Simulation summary

RbNaH2O2 [Pm]
functional: GGA-PBEsol
electron band mass: 0.49 mₑ

trigonal PtBi$_2$ [P31m, no. 157], ε$_{biax}$ = -1.5% in the (0001) plane
functional: GGA-PBEsol
near-Fermi-level density of states (DOS, window half-width ≈ 0.2 eV): 0.354 states/eV per atom
⟨σ$_∥$⟩ (tension positive): -1.775 GPa

ScNbPSe2 [R3m], on the lattice of ScNbPTe2
functional: optB88-vdW
theoretical bandgap energy: 0.00 eV

trigonal MgZn$_5$O$_6$ [P3m1, no. 156]
functional: PET-MAD-S 1.6 (machine-learned potential)
average volume per atom: 11.8 Å³/atom